Calculated properties

crystal  symmetry  method  remark  mixing energy relative to Cs2PdHgCl6 and Cs2PdHgI6 in the I4/mmm structure [meV/atom]
Cs2PdHgI5Cl  Fmm2  DFT-PBE  doubtful: the cell and its end members may not have kept one structure  3.257